DFT results

the reaction Zr(C2H5)F3* + H* → ZrF3* + C2H6* on Al-terminated D023-ZrAl3(110) was studied in rev-vdW-DF2 (remark: this method missed its lab check; the saddle is only one stage's, and another may be higher; DFT didn't follow the whole path), where its transition-state energy relative to the separately adsorbed reactants equals 0.78 eV. the reaction CH3C(O)O* + O* → CH2C(O)O* + OH* on Ir(100) was studied in optB88-vdW//rev-vdW-DF2 (remark: the same calculation in rev-vdW-DF2 missed its lab check; the barrier may be too low, as DFT didn't follow the whole path; a lower minimum lies just before the saddle), where its transition-state energy relative to the separately adsorbed reactants equals 1.24 eV. Within r2SCAN+rVV10//rev-vdW-DF2, the reaction Cu(Cp)* + H* → Cu* + CpH* on Al/Cu-terminated η2-CuAl(001) (axes b < c < a) (remark: the same calculation in rev-vdW-DF2 missed its lab check; the saddle is only one stage's, and another may be higher; DFT didn't follow the whole path) is found to have a transition-state energy relative to the separately adsorbed reactants of 1.34 eV. Within rev-vdW-DF2, the reaction Si3H8* + F* → SiH3SiH2SiH2* + HF* on Mo/Si-terminated tetragonal MoSi2(110) (remark: this method missed its lab check; an adsorbate has partly split) is found to have a transition-state energy relative to the separately adsorbed reactants of 1.24 eV. Within rev-vdW-DF2, the reaction Ru(dmbd)(CO)3* + O* → Ru(dmbd)(CO)2* + CO2* on Ru(10-15) (dmbd: 2,3-dimethylbutadiene) (remark: this method missed its lab check; the barrier may be far too high, as the path may not begin at the reactant's lowest pose; only an estimate, as no saddle converged) is found to have a transition-state energy relative to the separately adsorbed reactants of 1.41 eV. Within optB88-vdW//rev-vdW-DF2, the reaction Al(CH3)2Cl2* + TiCl3* → Ti(CH3)Cl3* + Al(CH3)Cl2* on the Al-terminated Al3Ti(110) surface (remark: the same calculation in rev-vdW-DF2 missed its lab check; the barrier may be too low, as DFT didn't follow the whole path; only an estimate, as no saddle converged) is found to have a transition-state energy relative to the separately adsorbed reactants of 0.66 eV. Within RPBE//rev-vdW-DF2, the reaction Al(C2H5)2* + NiCl2* → Al(C2H5)2Cl* + NiCl* on the Al-terminated NiAl(100) surface is found to have a transition-state energy relative to the separately adsorbed reactants of 0.73 eV. Within RPBE//rev-vdW-DF2, the reaction Ti(CH3)Cl3* + SiH3* → Ti(CH3)Cl2* + SiH3Cl* on Si/Ti-terminated C54-TiSi2(131) (axes a < b < c) (remark: the barrier may be too low, as DFT didn't follow the whole path) is found to have a transition-state energy relative to the separately adsorbed reactants of 1.51 eV. the reaction TiF4* + Al* → TiF3* + AlF* on Al-terminated γ-TiAl(110) precovered with 17.5 Al per nm² (1.37 nm² cell) was studied in optB88-vdW//rev-vdW-DF2 (remark: the same calculation in rev-vdW-DF2 missed its lab check on clean surfaces' barriers; the barrier may be too low, as DFT didn't follow the whole path), where its transition-state energy relative to the separately adsorbed reactants equals 0.89 eV. the reaction CHCHCHCHCCHCH* + O* → CHCHCCHCHCHC* + OH* on Rh(100) was studied in rev-vdW-DF2 (remark: this method missed its lab check), where its transition-state energy relative to the separately adsorbed reactants equals 0.85 eV. Within rev-vdW-DF2, the surface reaction Ni(tmeda)Cl2(a) + AlCl3(a) → Ni(tmeda)Cl(a) + AlCl4(a) on a slab of Al-terminated Ni2Al3(10-11) (tmeda: tetramethylethylenediamine) (remark: this method missed its lab check; the path may rise further; a much lower path may exist; only an estimate, as no saddle converged) is found to have a transition-state energy relative to the separately adsorbed reactants of 1.53 eV. the reaction H2* + Cl* → HCl* + H* on Si-terminated Mo5Si3(110) was studied in optB88-vdW//rev-vdW-DF2 (remark: the same calculation in rev-vdW-DF2 missed its lab check), where its transition-state energy relative to the separately adsorbed reactants equals 1.45 eV. the reaction Co(tmeda)Cl2* + Si(CH3)3* → Co(tmeda)Cl* + SiCl(CH3)3* on Co(0001) (tmeda: tetramethylethylenediamine) was studied in rev-vdW-DF2 (remark: this method missed its lab check; a bond is so stretched that an adsorbate may be little more than its pieces; the barrier may be far too high, as the path may not begin at the reactant's lowest pose; the path may not begin at the reactant's pose; only an estimate, as no saddle converged), where its transition-state energy relative to the separately adsorbed reactants equals 1.88 eV. Within optB88-vdW//rev-vdW-DF2, the reaction Ni(acac)2* + H* → Ni(acac)* + Hacac* on Ni/Si-terminated NiSi(010) (axes b < a < c) (Hacac: acetylacetone (enol), acac: acetylacetonate) (remark: the same calculation in rev-vdW-DF2 missed its lab check; the surface itself rearranges; a lower minimum lies just before the saddle; only an estimate, as no saddle converged) is found to have a transition-state energy relative to the separately adsorbed reactants of 1.22 eV. the surface reaction N2H4(ads) + I(ads) → NH2NH(ads) + HI(ads) on Mo/N-terminated β-Mo2N(001) was studied in RPBE//rev-vdW-DF2, where its transition-state energy relative to the separately adsorbed reactants equals 1.86 eV. the reaction TiCpCl3* + H* → TiCpCl2* + HCl* on N/Ti-terminated TiN(100) was studied in rev-vdW-DF2 (remark: this method missed its lab check; an adsorbed state has a lower form, perhaps behind a barrier; only an estimate, as no saddle converged; a reactant or product has no intact minimum), where its transition-state energy relative to the separately adsorbed reactants equals 0.64 eV. Within r2SCAN+rVV10//rev-vdW-DF2, the reaction Mo(PhEt)2* + O* → Mo(cyclo[C(CHCH3)CHCHCHCHCH])(PhEt)* + OH* on Mo(111) (PhEt: ethylbenzene) (remark: the same calculation in rev-vdW-DF2 missed its lab check; an adsorbate's ring lies on the surface, and has nearly left its metal) is found to have a transition-state energy relative to the separately adsorbed reactants of 0.67 eV. Within rev-vdW-DF2, the reaction WH2Cp2* + H* → WH2(Cp)* + CpH* on W(110) (remark: this method missed its lab check; an adsorbate's ring lies on the surface, and has nearly left its metal; the saddle is only one stage's, and another may be higher; the barrier may be far too high, as the path may not begin at the reactant's lowest pose; DFT didn't follow the whole path) is found to have a transition-state energy relative to the separately adsorbed reactants of 1.37 eV. Within r2SCAN+rVV10//rev-vdW-DF2, HfCl4* + SiH3* → HfCl3* + SiH3Cl* on Si-terminated HfSi(210), indexed in the b < c < a setting (remark: the same calculation in rev-vdW-DF2 missed its lab check) is found to have a transition-state energy relative to the separately adsorbed reactants of 1.01 eV. Within r2SCAN+rVV10//rev-vdW-DF2, the reaction Sc(acac)3* + H* → Sc(acac)2* + Hacac* on Sc/Si-terminated ScSi(010) (axes c < a < b) (Hacac: acetylacetone (enol), acac: acetylacetonate) (remark: the same calculation in rev-vdW-DF2 missed its lab check) is found to have a transition-state energy relative to the separately adsorbed reactants of 2.81 eV. Within optB88-vdW//rev-vdW-DF2, the reaction Ta((CH3)3CN)(N(CH3)2)2(NH2)* + H* → Ta((CH3)3CN)(N(CH3)2)(NH2)* + HN(CH3)2* on N-terminated ε-TaN(10-11) (remark: the same calculation in rev-vdW-DF2 missed its lab check) is found to have a transition-state energy relative to the separately adsorbed reactants of 2.01 eV. Within RPBE//rev-vdW-DF2, TiBr4* + SiCl3* → TiBr3* + SiBrCl3* on Si-terminated TiSi(210), indexed in the b < c < a setting (remark: only an estimate, as no saddle converged) is found to have a transition-state energy relative to the separately adsorbed reactants of 1.27 eV.